DFT results

formula  space group  system  theory  remark  result
W$_2$NbTaC$_3$  R3m  -  PBEsol  -  volume per atom 11.6 Å3/atom
Hf4Fe3Pt  Pmmm  spins ferromagnetic  rMS-RPBEl  -  net spin moment 0.23 μ_B/atom
MnMg$_2$N$_3$  P$\bar{1}$  -3% [001] uniaxial strain, lateral dimensions fixed  HSE06  doubtful: the k-points may have missed a band edge, or a crossing of bands  calculated E$_g$ (direct) 2.092 eV
Mn$_6$N  P$\bar{3}$1m  -  OFR2  -  average DOS within approximately ±0.2 eV of the Fermi level 1.054 states/eV per atom
C10H6Tl2F4N4  C2/m  at 2 GPa  LDA  -  CBM effective mass 1.58 m_0
Ca2CoCuN2  Pmmm  -  r2SCAN  -  net spin moment 0.00 μ_B/atom
Al$_3$InAsSb$_3$  P3m1  -  LDA  doubtful: it includes the strain energy of another functional's geometry  ΔE$_f$ -0.17 eV per atom
cadmium metastannate  R$\bar{3}$c  -  PBEsol  -  absorption index k at 193 nm 0.923
PbAlZn$_4$Y$_4$  P4/m  -2.4% isotropic strain within the (100) plane  HSE06  -  average DOS within approximately ±0.2 eV of the Fermi level 0.419 states/eV per atom; E$_{strain}$ 12.39 meV per atom; average of the two in-plane principal stresses (tension taken as positive) -3.649 GPa
NbMoW2Ru4Co8  I4mm  at 2.5 GPa  MACE-MPA-0 (machine-learned potential)  -  volume per atom 12.7 Å3/atom
Sb$_6$TeO$_{12}$  R$\bar{3}$  -  HSE06  -  calculated E$_g$ (direct) 4.100 eV
Ga$_2$Ti$_6$C  P4/mmm  -  PBEsol  -  incompressibility 142 GPa